Calculated properties

Crystal & Symmetry & Case & Method & Result \\
\hline
BaScAg₂Sb₄ & P4mm, No. 99 & - & PBEsol & electronic density of states near the Fermi level (within about 0.2 eV) 0.562 states/eV per atom \\
GeSnO₃ & Amm2, No. 38 & on the lattice of GeTiO3 & PBE & mean distance to the closest neighbouring atom 1.956 Å; mean bond length between the Sn site and its 4 nearest neighbours 1.965 Å \\